formula	space group	system	method	remark	self-trapping energy [eV]
Cd₂SO₆H₂	C2/c, monoclinic	electron self-trapping	r2SCAN	no self-trapped carrier was found	0.00
zinc-blende AlAs	F-43m	self-trapped electron	r2SCAN	no self-trapped carrier was found	0.00